Calculated properties

Within DFT-r2SCAN, interstitial Cl in HfN [Fm-3m] (most stable site, Cl takes a site of N and pushes that atom out, Cl next to 4 N and 6 Hf, host N displaced off the lattice sites, Cl taken from HCl with release of H2) (remark: not checked against measurements; the small cell strains the interstitial, raising its energy) is found to have a solution energy (without zero-point energy) of 8.32 eV and a solution energy (with zero-point energy) of 8.34 eV.
Within ωB97M-V//ωB97X-D3(BJ), the homogeneous gas-phase protolytic reaction between MoO(OH)3Cl and H2O producing MoO(OH)4 and HCl is found to have a Eckart tunneling factor at the highest transition state (100 °C) of 1, a Eckart tunneling factor at the highest transition state (200 °C) of 1, a Eckart tunneling factor at the highest transition state (300 °C) of 1 and a Eckart tunneling factor at the highest transition state (400 °C) of 1.
the reactant complex of the gas-phase oxidative addition NiCl2 + CH3OH → NiH(CH3O)Cl2 (triplet) was studied in ωB97X-D3(BJ), where its entropy at 298 K and 1 bar relative to the separated reactants equals -125.2 J/(mol K), its total Hirshfeld charge on the first reactant's atoms equals -0.23 e and its net spin population on the first reactant's atoms equals 1.94.
interstitial N transport along the Σ3 (112)[1-10] symmetric tilt grain boundary of CsCl-prototype IrAl was studied in RPBE (remark: not checked against measurements), where its migration barrier in the easiest direction minus the bulk's, plus the segregation energy equals -0.85 eV.
Within rev-vdW-DF2, an ordered monolayer of the thiol C11H25NS (R-SH → RS* + ½ H2, R = 11-aminoundecyl) on (111) face of bare silver (Γ = 5.56 molecules nm⁻², 2/cell) (remark: this kind of calculation missed its lab check; without the metal adatoms that real thiolates bind; such changes were mostly too negative) is found to have a change in work function on coating of -1.28 eV.
Within DFT-r2SCAN, an O_i center in MgO (magnesium monoxide) (charge +1, C2h symmetry, atom: the defect's O, with 1 O and 3 Mg as neighbours) is found to have a single-atom (Einstein) wavenumber (stiffest axis, with all other atoms held) of 809 cm-1, a single-atom (Einstein) wavenumber (middle axis, with all other atoms held) of 473 cm-1 and a single-atom (Einstein) wavenumber (softest axis, with all other atoms held) of 384 cm-1.
An O atom (neighbours Zn at 1.98 Å (which has 4 O), Zn at 2.02 Å (4 O), In at 2.18 Å (5 O), In at 2.34 Å (5 O); 2.62 Å from the defect) at an O vacancy holding one H (charge +1; as H on metal; the missing O was bonded to 2 In and 1 Zn; nearest metals Zn at 2.0 Å, In at 2.1 Å, In at 2.5 Å, Zn at 2.8 Å and Zn at 3.2 Å) in amorphous indium-zinc oxide (1:5 In:Zn) was studied in HSE06 on r2SCAN geometries (remark: such values missed their lab check; a learned potential made the glass; the sign means little, as η is near 1), where its quadrupole coupling C_Q of ¹⁷O equals -2.35 MHz and its field-gradient asymmetry η equals 0.91.
Within PBEsol ΔSCF on r2SCAN+rVV10 geometries, a surface Zn atom (bonded to 2 O and 2 F, and to O of the adsorbate; 2.6 Å below the adsorbate-free surface's top heavy atom) beside reacted hexafluoroacetylacetone (enol) (split into C5HF6O2 (on Zn) and H (on O)) on fluorinated ZnO(10-10) surface of wurtzite, 11.9 F per nm² (coverage = 0.75/nm2) (remark: its lab check passed, but had no case like this; the surface is metastable, as it has a lower form; its calibration, in a metal, may not carry over; other products may be lower) is found to have a core-level Zn 2p3/2 binding energy (from the vacuum level of the adsorbate-free surface, calibrated to one measured line) of 1028.35 eV.
Within r2SCAN ΔSCF on r2SCAN+rVV10 geometries, an I atom (bonded to Ti of the surface; one of 4 alike) of intact adsorbed SiI4 on bare TiN(100) (coverage 0.86 per nm²) (remark: not checked against measurements; partly dissociated, with a bond stretched by over 18%; at best metastable, as a reacted form is lower) is found to have a core-level I 3d5/2 binding-energy shift (relative to I bonded to Si in gaseous SiI4, after adding the adsorbate-free surface's work function) of -4.75 eV, an initial-state part of the I 3d5/2 shift (relative to I bonded to Si in gaseous SiI4, after adding the adsorbate-free surface's work function) of -2.49 eV and a final-state (screening) part of the I 3d5/2 shift (relative to I bonded to Si in gaseous SiI4, after adding the adsorbate-free surface's work function) of -2.26 eV.
Within rev-vdW-DF2//r2SCAN+rVV10, the etch step (*Ge)2(*GeH)GeBr + Br2(g) → (*Ge)2GeBr2 + *GeHBr (Br2 breaking the Ge-Ge dimer bond) on (2×1) Ge(100) with one hydrogen atom chemisorbed on each atom of the surface dimers (simulation box with 1.28 nm² in-plane area) (remark: not checked against measurements) is found to have an adsorption energy before reaction (negative if bound) of -0.50 eV and a reaction energy (from the separated reactants to the product) of -2.09 eV.
Within PBEsol ΔSCF on HSE06 geometries, an N atom (bonded to 3 Si at 1.75 to 1.90 Å; 3.2 Å from the defect's centre; 3.1 Å into the amorphous Si3N4 from the interface) at an O vacancy (charge 0; 0.3 Å into the amorphous Si3N4 from the interface) in a stack of layer of SiO2 on top of Si3N4 (remark: atoms' shifts narrowly missed their lab check; one small model of the interface) is found to have a core-level N 1s binding-energy shift (relative to the same atom without the defect) of -0.01 eV, an initial-state part of the N 1s shift (relative to the same atom without the defect) of 0.02 eV and a final-state (screening) part of the N 1s shift (relative to the same atom without the defect) of -0.03 eV.
Within DFT-r2SCAN, Cu on Al's site in zinc-blende AlP [F-43m] (remark: the spin is unsure) is found to have a unpaired electrons (charge -1) of 1 and a unpaired electrons (charge -2) of 0.0.
O vacancy with added N near the amorphous HfO2/amorphous In3GaZn2O8 interface (6.4 Å deep in a-In3GaZn2O8, measured from interface 1) was studied in HISS (remark: one site in one model; a lower structure may be missing; the defect moves or rebonds away from this site; includes a wider rearrangement of the stack; its depth differs with its charge; not checked against measurements), where its binding energy (positive if bound) relative to a free N atom (Fermi level at the VBM of amorphous In3GaZn2O8) equals 6.20 eV and its binding energy (positive if bound) relative to a free N atom (Fermi level at mid-gap of amorphous In3GaZn2O8) equals 1.72 eV.
a shorted capacitor of polar (Pca21) ZrO2 (111) between Ru(0001) electrodes (6 cation planes thick, hcp Ru strained to fit the film, abrupt single-domain model, polarization counted from cubic fluorite, with 1/2 O added and 1/2 H added for each outermost cation at its top interface, polarized toward the top interface) was studied in RPBE on r2SCAN+rVV10 geometries (remark: not checked against measurements), where its out-of-plane electric field in the film (negative if it opposes the polarization) equals 3.7 MV/cm.
Within PBEsol ΔSCF on r2SCAN+rVV10 geometries, an O atom (bonded to H and C, and to Al of the surface; donating an H bond to F) of intact adsorbed acetic acid on (0001) surface of AlN with three fluorine atoms for every four outermost aluminum atoms (coverage = 1.00/nm2) (remark: its lab check passed, but had no case like this; the slab has an unscreened polarization field; the slab's own field lowers the top's lines by roughly 0.55 eV against the substrate's; a bond of the surface opens) is found to have a core-level O 1s binding energy (from the vacuum level of the adsorbate-free surface, calibrated to one measured line) of 541.20 eV.
thermal ALD of Ir on Ir(111) using Ir(Me-amd)(CO)2 and H2O (doses: 10 Pa for 2 s then 100 Pa for 10 s, with 5 s purges, Me-amd: N,N'-dimethylacetamidinate) was studied in a mean-field microkinetic model on rev-vdW-DF2 (worse than guessing on published processes) (remark: this model missed its lab check; the model has no sink for the precursor's carbon, so any that stays limits growth; no growth of Ir, with solid C favoured; that may be false, as this functional puts deposition too far uphill), where its net Ir growth per cycle (100 °C) equals 0.015 atoms/nm².